When the reaction Ir(C2H4)2(Cp)* → Ir(C2H4)2* + (Cp)* on Si-terminated IrSi(011) (axes b < a < c) is calculated with RPBE//rev-vdW-DF2 (remark: this method puts whole depositions too far uphill), the reaction energy with each species adsorbed separately is -1.68 eV.
We ran CCSD(T)//ωB97X-D3(BJ) on the gas-phase ligand exchange RhCl(CO)2 + GeH4 → RhH(CO)2 + GeH3Cl (remark: not checked against measurements; its basis overbinds saddles with such heavy atoms, so the barrier is probably too low) and found that its enthalpy change at 298 K from the separated reactants to the singlet activated complex of step 1 of 2 is -78.1 kJ/mol.
When a surface Ru atom (bonded to 3 H and 9 Ru, and to Si of the adsorbate; 0.3 Å above the adsorbate-free surface's top heavy atom; one of 2 alike) beside reacted SiH2(NHtBu)2 (turned into C8H23N2Si (with H from the slab, on Ru)) on H_fcc/Ru(0001) at θ_H = 1 (surface coverage 0.63 nm⁻²) is calculated with RPBE ΔSCF on r2SCAN+rVV10 geometries (remark: its lab check passed, but had no case like this; other products may be lower), the Ru 3d5/2 binding energy (referenced to the Fermi level, calibrated to one measured line) is 280.00 eV and the Ru 3d5/2 BE shift from the substrate signal is 0.00 eV.
We ran r2SCAN on r2SCAN+rVV10 geometries on one Cl2 molecule in PSG with a cation fraction P/(P + Si) of 1/9 (model Si<sub>32</sub>P<sub>4</sub>O<sub>74</sub>) (at one cell's bottleneck, in a ring of 9 Si, 1 P and 10 O atoms, centred 2.17 Å from the nearest atom of the undisturbed glass, closest contact Cl to O 2.72 Å) (remark: not checked against measurements; the glass is a bond-switching model) and found that its bottleneck energy of the easiest permeation path through the glass, relative to the permeant in vacuum is 1.63 eV and its percolation barrier for diffusion through the glass, measured from the deepest site is 1.62 eV.